Computed values

Compound	Case	Method	Remark	Mixing energy relative to isostructural TaWS4 and TaWTe4 sheets [meV atom⁻¹]
TaWTe2S2	sheet	DFT (LDA)	doubtful: it includes the strain energy of another functional's geometry	-12.41